Calculated properties

the vapor-phase oxidative addition (OA) step PtCl2(CO) + NH3 → PtH(NH2)Cl2(CO) was studied in PBE0-D3(BJ)//ωB97X-D3(BJ) (remark: the same calculation in ωB97M-V missed its lab check on transition metals' reaction enthalpies), where its heat of reaction ΔH at 298 K equals 22.4 kJ mol⁻¹.
Within PBE0-D3(BJ), the gas-phase reaction Ge(NEtMe)4 + H2S → Ge(NEtMe)3(SH) + HNEtMe (remark: not checked against measurements) is found to have a heat of reaction at 298 K (ΔH, negative if exothermic) of -37.7 kJ mol⁻¹ and an entropy of reaction at 298 K and 1 bar of 53 J/(mol K).
the gas-phase reaction GeEt4 + H2S → GeEt3(SH) + C2H6 was studied in ωB97M(2)//PBE0-D3(BJ) (remark: not checked against measurements), where its heat of reaction at 298 K (ΔH, negative if exothermic) equals -74.0 kJ mol⁻¹.
the gas-phase abstraction reaction of Cl atoms with Ga(CH3)3 to give Ga(CH2)(CH3)2 and HCl was studied in ωB97M-V//ωB97X-D3(BJ), where its heat of reaction ΔH at 298 K equals -16.1 kJ mol⁻¹, its Gibbs free energy of reaction at 100 °C and 1 bar equals -27.2 kJ mol⁻¹, its Gibbs free energy of reaction at 200 °C and 1 bar equals -30.8 kJ mol⁻¹, its Gibbs free energy of reaction at 300 °C and 1 bar equals -34.4 kJ mol⁻¹ and its Gibbs free energy of reaction at 400 °C and 1 bar equals -38.1 kJ mol⁻¹.